First-principles data

Hf(NEtMe)4 adsorbed on bare In0.5Ga0.5As(110), coverage 0.51 per nm², intact / r2SCAN+rVV10 (remark: the alloy is an ordered stand-in) / shortest bond from adsorbate Hf to surface As 2.88 Å / shortest bond from adsorbate N to surface In 2.32 Å / shortest bond from adsorbate N to surface Ga 2.09 Å / largest Hf-N bond length change, adsorbed minus free molecule 0.235 Å / largest C-N bond length change, adsorbed minus free molecule 0.051 Å / largest C-H bond length change, adsorbed minus free molecule -0.013 Å